DFT results

| formula | symmetry | case | theory | remark | result |
|---|---|---|---|---|---|
| Mo1 O6 Sc2 | P42/mnm | n-type carriers | HSE06+SOC | - | highest power factor over relaxation time (300 K) 9.7 ×10¹⁰ W/(m K² s); highest power factor over relaxation time (600 K) 19 ×10¹⁰ W/(m K² s); highest power factor over relaxation time (900 K) 23 ×10¹⁰ W/(m K² s) |
| BiRuSe | P21/c | electrons | r2SCAN+SOC | The undoped crystal's own electrons and holes change the coefficient by 10 μV/K or more up to 10¹⁹ per cm³ at 600 K and up to 10²⁰ at 900 K, and the second set's often at heavier doping and lower temperature too. Those values hang on the gap, and on giving electrons and holes the same relaxation time. r2SCAN usually makes a gap too narrow. HSE06 gives these bands a gap of 0.80 eV | highest power factor over relaxation time (with a coefficient of at least 100 microvolt per K, 300 K) 11 ×10¹⁰ W/(m K² s) |
| Nb3 Sb2 Te5 | I-43m | n-type carriers | r2SCAN+SOC | The undoped crystal's own electrons and holes change the coefficient by 10 μV/K or more up to 10¹⁹ per cm³ at 900 K, and the second set's often at heavier doping and lower temperature too. Those values hang on the gap, and on giving electrons and holes the same relaxation time. r2SCAN usually makes a gap too narrow. HSE06 gives these bands a gap of 1.17 eV | highest power factor over relaxation time (300 K) 14 ×10¹⁰ W/(m K² s); highest power factor over relaxation time (600 K) 18 ×10¹⁰ W/(m K² s); highest power factor over relaxation time (900 K) 19 ×10¹⁰ W/(m K² s) |
| Ba2 S4 Si1 | Pnma | hole carriers | r2SCAN+SOC | - | highest power factor over relaxation time (300 K) 22 ×10¹⁰ W/(m K² s); highest power factor over relaxation time (600 K) 37 ×10¹⁰ W/(m K² s); highest power factor over relaxation time (900 K) 41 ×10¹⁰ W/(m K² s) |